a-SiO2 (4.1 OH/nm²), reaction Mo(CO)6 → Mo(CO)5* + CO at a full inhibitor layer of 2,2,6,6-tetramethyl-3,5-heptanedione (enol) (bound by Hthd + OH* → C11H19O2* + H2O; 1.4 per nm²), surface cell area 1.45 nm², p = 10 Pa
functional: transition-state theory on rev-vdW-DF2//r2SCAN+rVV10
remark: not checked against measurements; an unconfirmed saddle; one patch of a glass that a learned potential made; the reference layer relaxed to a lower form; the slab has a lower form; with estimated vibrations
Arrhenius activation energy of the reaction from the adsorbed state at 250 °C: 1.91 eV
log10 k_fwd (k_fwd in s⁻¹, adsorbed reactant) at 250 °C: -6.3
log k_b (base 10, backward reaction, s⁻¹) at 250 °C: 6.8
lg of the reactive collision probability at the surface at 250 °C: -19.5